r2SCAN+rVV10 run on amorphous Si52B42C6 (density 2.485 g/cm³) (remark: a learned potential made the glass) finished: harmonic heat capacity (500 K) = 1.06 J/(g K), harmonic heat capacity (600 K) = 1.11 J/(g K)
r2SCAN meta-GGA run on amorphous Co60Fe20B20 (remark: a learned potential made the glass) finished: harmonic heat capacity (100 K) = 0.226 J/(g K), harmonic heat capacity (150 K) = 0.323 J/(g K), harmonic heat capacity (200 K) = 0.382 J/(g K), harmonic heat capacity (250 K) = 0.418 J/(g K), harmonic heat capacity (300 K) = 0.442 J/(g K), harmonic heat capacity (400 K) = 0.470 J/(g K)
r2SCAN+rVV10 run on amorphous Hf51Zr29Lu12Si8 oxynitride with 29% N (remark: a learned potential made the glass) finished: harmonic heat capacity (100 K) = 0.128 J/(g K), harmonic heat capacity (150 K) = 0.189 J/(g K), harmonic heat capacity (200 K) = 0.238 J/(g K), harmonic heat capacity (250 K) = 0.275 J/(g K), harmonic heat capacity (300 K) = 0.302 J/(g K), harmonic heat capacity (400 K) = 0.337 J/(g K)
r2SCAN+rVV10 run on amorphous Ge17Te64Se19 (at.%) (remark: a learned potential made the glass) finished: harmonic heat capacity (100 K) = 0.180 J/(g K), harmonic heat capacity (150 K) = 0.203 J/(g K), harmonic heat capacity (200 K) = 0.213 J/(g K), harmonic heat capacity (250 K) = 0.218 J/(g K), harmonic heat capacity (300 K) = 0.221 J/(g K), harmonic heat capacity (400 K) = 0.224 J/(g K)
r2SCAN+rVV10 run on amorphous C49H24Si17N10 at 1.893 g/cm³ (remark: a learned potential made the glass) finished: harmonic heat capacity (100 K) = 0.229 J/(g K), harmonic heat capacity (150 K) = 0.402 J/(g K), harmonic heat capacity (200 K) = 0.570 J/(g K), harmonic heat capacity (250 K) = 0.727 J/(g K), harmonic heat capacity (300 K) = 0.869 J/(g K), harmonic heat capacity (400 K) = 1.11 J/(g K)
r2SCAN+rVV10 run on amorphous As17Sb27Te50Se6 (at.%) (remark: a learned potential made the glass) finished: harmonic heat capacity (100 K) = 0.178 J/(g K), harmonic heat capacity (150 K) = 0.198 J/(g K), harmonic heat capacity (200 K) = 0.206 J/(g K), harmonic heat capacity (250 K) = 0.210 J/(g K), harmonic heat capacity (300 K) = 0.213 J/(g K), harmonic heat capacity (400 K) = 0.215 J/(g K)
r2SCAN+rVV10 run on amorphous (HfO2)0.526(Al2O3)0.143(ZrO2)0.194(SiO2)0.137 (remark: a learned potential made the glass) finished: harmonic heat capacity (100 K) = 0.141 J/(g K), harmonic heat capacity (150 K) = 0.219 J/(g K), harmonic heat capacity (200 K) = 0.283 J/(g K), harmonic heat capacity (250 K) = 0.333 J/(g K), harmonic heat capacity (300 K) = 0.370 J/(g K), harmonic heat capacity (400 K) = 0.421 J/(g K)
r2SCAN+rVV10 run on amorphous Al32P23Si23B22 oxide (remark: a learned potential made the glass) finished: harmonic heat capacity (100 K) = 0.275 J/(g K), harmonic heat capacity (150 K) = 0.430 J/(g K), harmonic heat capacity (200 K) = 0.562 J/(g K), harmonic heat capacity (250 K) = 0.674 J/(g K), harmonic heat capacity (300 K) = 0.768 J/(g K), harmonic heat capacity (400 K) = 0.913 J/(g K)